A15 niobium-germanium (space group No. 223), uniaxially strained by -1.5% along [001]
functional: DFT (r2SCAN)
volumetric mass density: 8.595 g/cc
average nearest-neighbor distance ⟨dNN⟩: 2.614 Å
smallest first-neighbour distance of niobium: 2.530 Å
first-shell Nb bond distance (max.): 3.170 Å
⟨ε⊥⟩: 0.530 %
measured: unstrained Nb3Ge (β-W type, Pm-3n): density 8.47 g/cm³ (X-ray density)